compound, space group, theory, lowest optical phonon at the zone centre (negative if imaginary) [cm⁻¹]
SrGaN, P4/nmm, PET-OMAD-S (machine-learned potential), 72.00
Sc₃Pt₂Ag₃, P6̄2m, PBEsol, 69.64
Cu₅Al₄, I4/mmm, PET-MAD-S 1.6 (machine-learned potential), 121.4
Ag₈Cu, P1̄, EAM (force field), 67.98
Rh2CoAl3, P4/mmm, PBEsol, 125.4
CaAu₂In₂, I4/mmm, PET-OMat-S (machine-learned potential), 32.39
PdNi₂InSb, P3m1, PBEsol, 88.81
CsMnInCl₆, P312, PET-OMat-S (machine-learned potential), 42.56